At the HSEsol level, beta-MoSi2 (space group P6222) shows a calculated minimum direct band gap of 1.125 eV.

According to HSE06 hybrid DFT, omeiite (OsAs2) (space group Pnnm) has a calculated minimum direct band gap of 1.555 eV.

When unstrained ZnO (P63mc) is measured, the band gap is 3.35 eV (300 K). At the GW (G₀W₀@PBE) level, BCT-zinc monoxide (-2.25% [100] uniaxial strain) shows a calculated minimum direct band gap of 1.832 eV.

At the DFT (PBEsol) level, W$_2$ZnCdO$_8$ (space group P2, monoclinic) ((010) in-plane biaxial strain of -1.5%) shows a calculated minimum direct band gap of 2.931 eV.